Simulation summary

r2SCAN on r2SCAN+rVV10 geometries run on bare amorphous InGaZnO4, C atom (bonded to 3 H and N; one of 4 alike) of intact adsorbed SiMe2(NMe2)2, coverage 0.86 per nm² (remark: one small patch, and a learned potential made the glass) finished: Bader atomic charge q(C) in the electronic ground state = 0.24 e, Bader charge on C in the core-hole state, including the charge of the hole = -0.82 e, extra electrons in the adsorbate's Bader volumes with the core hole relative to the ground state (overestimate of charge transfer) = 0.14, CLS_max − CLS_min for C 1s over like atoms (initial state) = 0.34 eV
r2SCAN meta-GGA run on trigonal SiO2 (P3121), α-quartz-type, [0001] compressive loading, uniaxial stress conditions finished: minimum phonon frequency over q-points commensurate with a small supercell at a compressive strain of 10% (excluding acoustic modes at Γ, imaginary given as negative) = 1.05 THz, minimum phonon frequency over q-points commensurate with a small supercell at a compressive strain of 12% (excluding acoustic modes at Γ, imaginary given as negative) = -0.49 THz